Computed values

Calculations on the Mg_Cu–S_Cu defect pair in copper [Fm-3m] (cell with 108 lattice sites, actual separation 2.63 Å, nominal site separation 2.53 Å, 4 mutual host neighbours) with PBEsol on rescaled r²SCAN geometries (remark: the same calculation in r2SCAN missed its lab check on indium's pairs in Cu and Ag) yield a binding energy E_b (positive values indicate an attractive interaction) of 0.169 eV.